Calculated properties

SrCaZrPbO6 (#146), uniaxial [1-100] strain of -0.8% by r²SCAN → static ε_r 21.1